Calculated properties

compound & space group & case & method & remark & result & observed \\
\hline
Sc$_{2}$GaN$_{3}$ & Immm, #71 & +2.4% [100] uniaxial strain & GGA-PBEsol & - & min. optical phonon freq. at Γ (imag. as negative) 113.7 cm⁻¹ & - \\
Fe3Pt2 & P4/mmm & no spin & r²SCAN & - & density of states N(E) averaged over approximately E$_{F}$ ± 0.4 eV 1.733 states/eV per atom & - \\
TaW$_{3}$Mo$_{3}$ & Cm, #8 & - & GGA-PBE & - & lattice constant a 18.34 Å; cell length b 4.500 Å; unit-cell edge length c 2.765 Å; ρ$_{calc}$ 14.92 g cm⁻³; average nearest-neighbor distance ⟨d$_{NN}$⟩ 2.736 Å; β (conventional cell) 95.62 deg & - \\
FeSb2 & Pnnm & started as Pnn2 & rVV10 & - & ΔE$_{f}$ 0.1 eV atom⁻¹ & formation enthalpy = -15.1 kJ/mol (298 K) \\
SnF$_{2}$ & P4$_{1}$2$_{1}$2, #92 & - & GGA-PBE & - & min. optical phonon freq. at Γ (imag. as negative) 31.29 cm⁻¹; average high-frequency dielectric constant 3.211; orientationally averaged refractive index in the long-wavelength limit 1.792; n$_{e}$ − n$_{o}$ 0.008 & - \\
Cs$_{2}$SiF$_{6}$ & Fm$\bar{3}$m, #225 & - & r²SCAN & - & min. optical phonon freq. at Γ (imag. as negative) 65.86 cm⁻¹; average high-frequency dielectric constant 1.967; orientationally averaged refractive index in the long-wavelength limit 1.403; n$_{e}$ − n$_{o}$ 0.000 & refractive index = 1.391 (cubic, at 589 nm) \\
Ba$_{2}$ZrTiO$_{6}$ & P4/mmm, #123 & - & PBEsol0 & - & computed E$_{g}$ (direct) 4.178 eV & - \\
TiNbSi$_{2}$ & Immm, #71 & -3.6% [010] uniaxial strain & GGA-PBEsol & - & lattice constant a 3.556 Å; cell length b 4.317 Å; unit-cell edge length c 7.602 Å; ρ$_{calc}$ 5.604 g cm⁻³; average nearest-neighbor distance ⟨d$_{NN}$⟩ 2.593 Å; minimum distance from Nb to its nearest neighbors 2.622 Å & - \\
In6AlP4As3 & R3m & - & MACE-MPA-0 (machine-learned potential) & - & ΔE$_{f}$ -0.3 eV atom⁻¹ & - \\
ZrOHCl & Pmm2, #25 & biaxially strained by +0.8% in the (001) plane & CHGNet 0.3.0 (machine-learned potential) & doubtful: it relaxed to a cell whose proportions differ from the given one's by over 8% & volume per atom 14 Å3/atom & - \\
Sc$_{2}$InAlO$_{6}$ & R3, #146 & R3 chemical order, 100% hetero-pairs & SCAN & doubtful: it includes the strain energy of another functional's geometry & energy relative to the R3 ordering with 54% unlike pairs 10.49 meV atom⁻¹ & - \\
Ba$_{2}$Hf$_{7}$O$_{16}$ & R$\bar{3}$, #148 & - & GGA-PBEsol & - & ΔE$_{f}$ -3.6 eV atom⁻¹ & - \\
Zr$_{10}$Al$_{7}$ & P$\bar{3}$1m, #162 & - & PET-OMat-S (machine-learned potential) & - & min. optical phonon freq. at Γ (imag. as negative) 24.36 cm⁻¹ & - \\
ordered Ta$_{0.5}$Nb$_{0.5}$C & P$\bar{6}$m2, #187 & - & GGA-PBEsol & - & min. optical phonon freq. at Γ (imag. as negative) 121.4 cm⁻¹ & - \\
α-GeS & - & - & rev-vdW-DF2 & - & distance from sulfur to the furthest atom in its first coordination sphere 2.455 Å & - \\
Ga & Cmce & +3.6% biaxial strain in the (100) plane & GGA-PBEsol & - & density of states N(E) averaged over approximately E$_{F}$ ± 0.2 eV 0.211 states/eV per atom; strain-induced change in total energy 12.83 meV atom⁻¹; mean biaxial stress (tension positive) 2.557 GPa & - \\